RPBE//r2SCAN+rVV10 run on F-terminated m-HfO2(-111) (18.3 F nm⁻²), reaction Hf(dmae)2* + 2 F* → Hf vacancy + HfF2(dmae)2(g) (dmae = 2-dimethylaminoethoxide) at a top Hf atom (originally bonded to already come out onto the surface, 6.3 Å from its site, and has 6 F), in a rebuilt form of the surface, 1.31 nm² cell (remark: not checked against measurements; includes a rearrangement of the surface; the last uptake includes an O atom's return to its site; the surface has many rebuilt forms, and lower ones may exist; the surface is metastable, as it has a lower form) finished: desorption energy of the volatile etch product = 0.54 eV
HSE06 on r2SCAN geometries run on In-Ga-Zn oxide (amorphous, 10:1:1 metal atomic ratio), Zn atom (bonded to 4 O; 3.92 Å from the defect) at interstitial H (charge -1; as H on metal; nearest metals In at 1.8 Å, In at 2.1 Å, Ga at 2.9 Å, In at 3.6 Å and In at 3.7 Å) (remark: such values missed their lab check; a learned potential made the glass; usually not the lowest form at this charge) finished: ⁶⁷Zn quadrupole coupling constant (C_Q) = -19.1 MHz
HSE06-D3(BJ)//r2SCAN+rVV10 run on OH-terminated amorphous Al2O3 (7.2 OH nm⁻²), reaction Mo(C6H6)2 → Mo(C6H6)* + C6H6 at a full inhibitor layer of (dimethylamino)trimethylsilane (bound by SiMe3(NMe2) + H* → SiC3H9* + C2H7N; 2.7 per nm²), less one molecule per cell,, 1.11 nm² cell (remark: not checked against measurements; a structure isn't fully relaxed; from a constrained structure, not a true saddle; one patch of a glass that a learned potential made; the slab has a lower form; the true top may be higher) finished: transition-state energy referenced to the reactants at infinite separation = 0.41 eV, ΔE_TS, inhibited minus uninhibited surface, each at its best site = -0.40 eV
r2SCAN+rVV10 run on 3-layer stack of GaSe in AbbA BccB AbbA stacking, sites lettered from the bottom, anions in capitals (remark: not checked against measurements) finished: vacuum-aligned VBM (upper-side vacuum as zero, at 0.11 of the Γ-to-K path) = -5.565 eV, VBM weight on layer 1 from the bottom = 25 %, VBM weight on layer 2 from the bottom = 51 %, VBM weight on layer 3 from the bottom = 25 %, zone-center conduction-band minimum (CBM) measured from the upper-surface vacuum level = -3.742 eV, CBM weight on layer 1 from the bottom = 29 %
LC-ωPBE-D3(BJ)/SMD//B3LYP-D4 run on aqueous-phase Ge-H cleavage reaction between HF and the Ge(SiH3)2(OH)-H cluster representing SiGe, 3 further explicit waters, etchant at 1 mol/L, an alternative to the lowest path found, direct path with no adduct (remark: this method missed its lab check; ωB97M-V's barriers for Ge and SiGe are far above those from measured etch rates) finished: activation free energy at 25 °C (largest rise from the reactants or any earlier minimum) = 132.7 kJ mol⁻¹
DFT (r2SCAN) run on In-Ga-Zn oxide (amorphous, 2:1:2 metal atomic ratio), O atom (bonded to 2 Ga and 2 Zn; 3.50 Å from the defect) at an O vacancy (charge 0; the missing O was bonded to 1 In, 1 Ga and 1 Zn; nearest metals Ga at 1.5 Å, Zn at 1.6 Å, In at 2.2 Å, Zn at 3.3 Å and Zn at 3.4 Å) (remark: such values missed their lab check; a learned potential made the glass) finished: oxygen-17 quadrupolar coupling C_Q = -3.15 MHz, quadrupolar asymmetry = 0.75
DFT (LDA) run on zb-GaN:Ca,Ge with Ca on 8.33% and Ge on 8.33% of cation sites, stress-free, one quasi-random Ga40Ca4Ge4N48 cell (remark: not checked against measurements) finished: cell length a = 4.509 Å
hybrid DFT (HSE06) run on H-occupied O vacancy in amorphous In-Ga oxide with In:Ga = 1:2 (remark: a learned potential made the glass; not checked against measurements) finished: spread (1σ) over sites in the reaction energy per H of H2 gas filling the vacancy, with charge 0 empty and +1 filled and the Fermi energy at the CBM = 0.36 eV, spread (1σ) over sites in the reaction energy per H of H2 gas filling the vacancy, with charge +2 empty and +1 filled and the Fermi energy at the CBM = 0.62 eV
DD-RSH-CAM run on α-quartz SiO2 [P3221], P on O's site (remark: this charge state isn't settled) finished: nearest-neighbour P–O distance, charge state +5 = 1.65 Å, displacement of P from the lattice site in charge state +5 = 1.65 Å, nearest-neighbour P–O distance, charge state +3 = 1.76 Å, displacement of P from the lattice site in charge state +3 = 1.46 Å, nearest-neighbour P–O distance, charge state +2 = 1.80 Å, displacement of P from the lattice site in charge state +2 = 1.11 Å
DD-RSH-CAM run on ζ-Nb2O5, Cu interstitial defect (remark: this charge state isn't settled) finished: nearest-neighbour Cu–O distance, charge state +5 = 1.93 Å, nearest-neighbour Cu–O distance, charge state +4 = 1.92 Å, nearest-neighbour Cu–O distance, charge state +3 = 1.90 Å, nearest-neighbour Cu–O distance, charge state +2 = 1.93 Å, nearest-neighbour Cu–O distance, charge state +1 = 1.96 Å, nearest-neighbour Cu–O distance, charge state 0 = 1.96 Å
r2SCAN ΔSCF on r2SCAN+rVV10 geometries run on TiN(100) (clean surface), surface Ti atom (bonded to 5 N, and to Cl of the adsorbate; 0.1 Å below the adsorbate-free surface's top heavy atom; one of 4 alike) beside intact adsorbed SiCl4, coverage 0.86 per nm² (remark: its lab check passed, but had no case like this; its calibration, in a metal, may not carry over; at best metastable, as a reacted form is lower) finished: Ti 2p3/2 BE (vs. E_F, one-point calibration to experiment) = 454.75 eV
HSE06 on r2SCAN geometries run on InGaZnO4 with an amorphous structure, O atom (bonded to 1 In and 3 Ga; to 1 In and 2 Ga without the defect; 3.41 Å from the defect) at an O vacancy (charge 0; the missing O was bonded to 1 In, 1 Ga and 2 Zn; nearest metals In at 1.7 Å, Ga at 1.7 Å, Zn at 2.4 Å, Zn at 2.8 Å and In at 3.6 Å) (remark: such values missed their lab check; a learned potential made the glass) finished: oxygen-17 quadrupolar coupling C_Q = 2.10 MHz
DFT (PBEsol) run on antipolar Pbca phase of HfO2 with Ca substituted on 3.12% of the cation sites and 1.56% of the O sites vacant for charge compensation, clamped to the polar phase's (111) plane at -1% biaxial strain, in its own lowest orientation, one quasi-random Hf31CaO63 cell (remark: not checked against measurements) finished: film energy relative to the polar orthorhombic phase (Pca2_1) film = -17.9 meV per formula unit
transition-state theory on HSE06-D3(BJ)//r2SCAN+rVV10 run on dimer-reconstructed Si(100)-(2×1) surface with each dimer atom capped by one H, etch step (*Si)SiF3 + HF(g) → *SiH + SiF4(g) (HF breaking the last Si-Si back bond; once the site has reacted with 2 HF), 1.18 nm² cell (remark: r2SCAN+rVV10 missed its lab check on barriers) finished: log10 of the rate per vacant site in s⁻¹ for barrier crossing from the gas phase, 1 Torr and 25 °C = -20.3, log10 of the rate per vacant site in s⁻¹ for barrier crossing from the gas phase, 1 Torr and 250 °C = -10.5, log10 of the rate per vacant site in s⁻¹ for barrier crossing from the gas phase, 1 Torr and 600 °C = -5.2, log10 of the surface reaction rate constant in s⁻¹ at 25 °C, from the adsorbed state = -13.8, log10 of the surface reaction rate constant in s⁻¹ at 250 °C, from the adsorbed state = -3.0
transition-state theory on r2SCAN+rVV10 run on clean (110) surface of molybdenum, Si(NCO)4 adsorbed, 1.12 nm² cell, gas at 10 Pa finished: log₁₀ of the equilibrium fractional surface coverage of the undissociated molecule at 250 °C, reactions excluded = 0.0
harmonic transition-state theory on rev-vdW-DF2 run on the reaction OH* → H* + O* on Si-terminated C49-TiSi2(021) (axes a < c < b) (remark: this method missed its lab check on barriers) finished: log10(k_f/s⁻¹) at 200 °C = 5.5, log10(k_f/s⁻¹) at 300 °C = 6.8, log10(k_f/s⁻¹) at 400 °C = 7.7, log10 k_b (s⁻¹ per site, unit coverages) at 300 °C = 2.5
r2SCAN+rVV10 run on ZrO2 in the tetragonal P42/nmc structure with Ta replacing 6.25% of the cations and N replacing 3.12% of the anions, stress-free, one quasi-random Zr30Ta2O62N2 cell (remark: this method missed its lab check) finished: mean static k value at fixed strain = 50.6, smallest principal static relative permittivity, strain-clamped = 19.3, intermediate principal static dielectric constant at constant strain = 60.4, largest principal static ε_r at constant strain = 72.0
harmonic transition-state theory on optB88-vdW//rev-vdW-DF2 run on CCHCHCC(a) → CHCHC(a) + C2(a) on the ruthenium (10-15) surface (remark: the same calculation in rev-vdW-DF2 missed its lab check on barriers) finished: log10(k_f/s⁻¹) at 200 °C = 3.6, log10(k_f/s⁻¹) at 300 °C = 5.3, log10(k_f/s⁻¹) at 400 °C = 6.5, log10 k_b (s⁻¹ per site, unit coverages) at 300 °C = 2.6
RPBE//r2SCAN+rVV10 run on HfF4(100) slab, reaction Hf(acac)* + F* + Sn(acac)2(g) → Hf(acac)2* + SnF(acac)(g) at a top Hf atom (originally bonded to 6 F), 1.52 nm² cell (remark: not checked against measurements; a state may be metastable) finished: energy of reaction for ligand uptake = 0.53 eV
PBE0-D3(BJ)/SMD//B3LYP-D4 run on Si–O bond cleavage in SiH(OSiH3)2–OSiH3 (HSQ cluster model) by HF in aqueous solution, 3 further explicit waters, etchant at 1 mol/L, associative path (remark: this method missed its lab check; in ωB97M-V/SMD it lies below a neighboring minimum, so is no barrier from that side) finished: ΔG of TS2 vs. separated reactants (H transfer, 25 °C) = 48.7 kJ mol⁻¹
DFT (r2SCAN) run on tetragonal (P42/nmc) Hf0.5Zr0.5O2 with Sc on 6.25% of the cation sites and compensating vacancies on 1.56% of the O sites, clamped to the polar phase's (111) plane at +2% biaxial strain, in its own lowest orientation, one quasi-random Hf15Zr15Sc2O63 cell (remark: the same calculation in r2SCAN+rVV10 missed its lab check; the tetragonal cell is distorted, and is tetragonal only on average) finished: mean static k value at fixed strain = 37.5, out-of-plane static dielectric constant (constant strain, fourfold axis ~55° from the surface normal) = 26.4, smallest principal static relative permittivity, strain-clamped = 19.8, intermediate principal static dielectric constant at constant strain = 32.5, largest principal static ε_r at constant strain = 60.1
DFT (PBEsol) run on diffusion of the Mo self-interstitial along the (114)[1-10] symmetric tilt grain boundary in C11b MoSi2 (remark: not checked against measurements; a path might leave an antisite behind; may depend on the cell's width) finished: diffusion barrier along [22-1] = 2.42 eV, lowest-direction migration energy relative to bulk = 1.07 eV, migration barrier in the easiest direction minus the bulk's, plus the segregation energy = -4.60 eV
LAK on r2SCAN geometries run on crystalline InGaZnO4 (R3m) at a substitutional Ta doping level of 1.4×10²¹/cm³ (In-site fraction 11.1%), crystal with Ga and Zn in separate layers, periodic array of neutral dopants, at the undoped r2SCAN lattice, no spin-orbit coupling (remark: not checked against measurements; its carriers are neither clearly free nor bound) finished: mean energy of the second-lowest Ta d level in the conduction band (above the valence band edge) = 3.94 eV, bottom of the second-lowest Ta d level in the conduction band (above the valence band edge) = 3.78 eV, top of the second-lowest Ta d level in the conduction band (above the valence band edge) = 4.41 eV, filling of the second-lowest Ta d level in the conduction band = 0.0 %, share on Ta of the second-lowest Ta d level in the conduction band = 61 %
PBEsol on r2SCAN+rVV10 geometries run on anatase polymorph of TiO2 doped substitutionally with 2 Sc (for Ti) and interstitially with 2 H per 8 formula units, lowest arrangement found, stress-free, space group P-1, the ideal anatase cell's axes a ≤ b (remark: not checked against measurements) finished: mean Born effective charge Z*_aa of O = -2.70 e, mean Born charge of oxygen in the b direction = -3.05 e, site-averaged BEC of O along c = -2.43 e, mean Born effective charge Z*_aa of H = 0.38 e, mean Born charge of hydrogen in the b direction = 0.73 e, site-averaged BEC of H along c = 0.44 e